DFT results

Formula  Case  Method  Remark  Result
α-cristobalite SiO2(101) surface with 4.9 single silanol groups per nm²  Cl atom (in Cl3HfOZn; bonded to Hf; one of 3 alike) of the adsorbed product of the step Zn-O-H* + HfCl4 → Zn-O-HfCl3* + HCl (earlier: ZnMe2 binds at O-H and loses Me as CH4, then H2O replaces the grafted group's Me with OH, releasing CH4), adsorbate coverage of 0.61 per nm²  PBEsol ΔSCF on r2SCAN+rVV10 geometries  its lab check passed, but had no case like this; the product may have lower forms  Cl 2p3/2 core-electron binding energy (CEBE) from the adsorbate-free substrate's vacuum level on a scale anchored to one measured line 205.05 eV
bare (0001)-oriented ruthenium surface  Cl atom (in ClSi; bonded to Si) of reacted SiCl2 (split into ClSi (on Ru) and Cl (on Ru)), adsorbate coverage of 0.99 per nm²  PBEsol ΔSCF on r2SCAN+rVV10 geometries  its lab check passed, but had no case like this; other products may be lower  Cl 2p3/2 binding energy (referenced to the Fermi level, calibrated to one measured line) 198.87 eV
non-crystalline Al2O3 carrying 7.2 OH per nm² of surface  Cl atom (bonded to Ge; Cl-Ge 2.23 Å) of intact adsorbed GeCl4, adsorbate coverage of 0.90 per nm²  r2SCAN ΔSCF on r2SCAN+rVV10 geometries  its lab check passed, but had no case like this; one small patch, and a learned potential made the glass; the surface is metastable, as it has a lower form; a bond of the surface opens  Cl 2p3/2 core-electron binding energy (CEBE) from the adsorbate-free substrate's vacuum level on a scale anchored to one measured line 203.78 eV